Formula & System & Method & Remark & Electronic adsorption energy ΔE_ads, exothermic negative [eV] \\
\hline
tBuNH2 adsorbed on amorphous SiO2 with 4.1 OH per nm² & adsorbed as the whole molecule, 0.69 per square nanometre & RPBE-D3//r²SCAN+rVV10 & the same calculation in r2SCAN+rVV10 missed its lab check; one small patch, and a learned potential made the glass; the surface is metastable, as it has a lower form; at best metastable, as a reacted form is lower in r2SCAN+rVV10 & -1.22 \\